Task: estimate the rev-vdW-DF2 result for Al(N(CH3)2)(Me-amd) adsorbed on Al/Ni-terminated NiAl(110) (Me-amd: N,N'-dimethylacetamidinate).
Answer: smallest bond length between Al of the adsorbate and Ni of the surface 2.36 Å, shortest Al_ads–Al_surf distance 2.81 Å, smallest bond length between N of the adsorbate and Al of the surface 2.06 Å, Al–N bond distance in the adsorbate 1.94 Å, longest carbon-nitrogen bond length in the adsorbate 1.48 Å and Al–C bond distance in the adsorbate 2.35 Å

Task: estimate the rev-vdW-DF2 result for Al(Me-amd)(CH3) adsorbed on Ni(111) (Me-amd: N,N'-dimethylacetamidinate).
Answer: smallest bond length between Al of the adsorbate and Ni of the surface 2.35 Å, smallest bond length between N of the adsorbate and Ni of the surface 1.97 Å, smallest bond length between C of the adsorbate and Ni of the surface 2.03 Å, longest aluminum-carbon bond length in the adsorbate 2.51 Å, Al–N bond distance in the adsorbate 1.97 Å and longest carbon-nitrogen bond length in the adsorbate 1.46 Å